{"formula": "Ta3Br6Cl2", "case": "nanosheet", "xc": "PET-OMAD-S (machine-learned potential)", "remark": "doubtful: the cell and its end members may not have kept one structure", "E_mix (reference: Ta3Br8 and Ta3Cl8 sheets of the same type) [meV atom⁻¹]": 12.45}